DFT results

crystal  functional  remark  insulator density [g/cm³]  insulator's optical permittivity
amorphous Lu0.7Y0.3O1.29N0.14 on GaN  DFT (r2SCAN)  a learned potential made the glass  7.795  3.911
amorphous Si0.8Hf0.2O1.22N0.52 on GaN  DFT (r2SCAN)  a learned potential made the glass  3.700  2.943
amorphous ErPrO3 on AlGaAs2  DFT (r2SCAN)  a learned potential made the glass; this method failed its lab check  7.349  3.963
4H-SiC with an amorphous Ga₀.₇La₀.₃O₁.₅ overlayer  DFT (r2SCAN)  a learned potential made the glass  5.318  3.570
Si with an amorphous Ti₀.₆Si₀.₄O₂ overlayer  DFT (r2SCAN)  a learned potential made the glass; this method failed its lab check  2.701  3.243
amorphous Al0.6Si0.4O1.7 on InAs  DFT (r2SCAN)  a learned potential made the glass; this method failed its lab check  2.423  2.313
Si with an amorphous Hf₀.₇Lu₀.₃O₁.₈₅ overlayer  DFT (r2SCAN)  a learned potential made the glass; this method failed its lab check  9.115  4.019
Ge₇Sn with an amorphous MgSiO₃ overlayer  DFT (r2SCAN)  a learned potential made the glass; this method failed its lab check  2.592  2.401
GaN with an amorphous Zr₀.₉Zn₀.₁O₁.₉ overlayer  DFT (r2SCAN)  a learned potential made the glass  5.261  4.456
amorphous Mg0.5Si0.5O1.29N0.14 on monolayer WS2  DFT (r2SCAN)  a learned potential made the glass; this method failed its lab check  2.527  2.503
Si₃Ge with an amorphous B₀.₆Y₀.₄O₁.₂₉N₀.₁₄ overlayer  DFT (r2SCAN)  a learned potential made the glass; this method failed its lab check  3.491  3.060
InAs with an amorphous MgO overlayer  DFT (r2SCAN)  a learned potential made the glass; this method failed its lab check  2.906  2.899
monolayer WS₂ with an amorphous SiO₂ overlayer  DFT (r2SCAN)  a learned potential made the glass; this method failed its lab check  2.308  2.179
GaN with an amorphous Mg₀.₈Ti₀.₂O₀.₈₇N₀.₂₂ overlayer  DFT (r2SCAN)  a learned potential made the glass  3.144  3.673
amorphous Sc0.6Si0.4O1.7 on GaN  DFT (r2SCAN)  a learned potential made the glass  2.991  3.143
GaN with an amorphous Zr₀.₈Ba₀.₂O₁.₈ overlayer  DFT (r2SCAN)  a learned potential made the glass  5.037  3.945